Within r2SCAN, a Ga atom (bonded to 4 O; 3.57 Å from the defect) at an O vacancy (charge +2; the missing O was bonded to 2 In and 1 Zn; nearest metals Zn at 2.8 Å, In at 2.9 Å, Zn at 3.2 Å, In at 3.3 Å and Ga at 3.6 Å) in low-density amorphous InGaZnO4 (5.53 g/cm³) (remark: such values missed their lab check; a learned potential made the glass) is found to have a quadrupole coupling C_Q of ⁷¹Ga of -9.0 MHz and a field-gradient asymmetry η of 0.41.